First-principles data

ZnCo3 (No. 187), (11-20) facet, thickness t = 5.0 Å | HSE12s (remark: doubtful: the cells may be in different spin or electronic states, so their differences needn't come from the stated change) | work function: 4.29 eV